DFT results

We ran r2SCAN on Sr₂PtCmO₆ (P2₁/c, no. 14) and found that its Vzz(Sr) is -4.48 ×10²¹ V/m², its EFG asymmetry parameter η at the Sr site is 0.42, its Sr quadrupolar coupling constant CQ (absolute value) is 33.1 MHz and its highest pure quadrupole resonance frequency of strontium is 5.43 MHz.
When La₄Bi₂SbTe (P2/m, no. 10) is calculated with r2SCAN+rVV10, the Vzz(Sb) is 1.55 ×10²¹ V/m², the EFG asymmetry parameter η at the Sb site is 0.69, the Sb quadrupolar coupling constant CQ (absolute value) is 20.4 MHz, the highest pure quadrupole resonance frequency of antimony is 5.68 MHz, the Vzz(Te) is 1.64 ×10²¹ V/m² and the EFG asymmetry parameter η at the Te site is 0.66.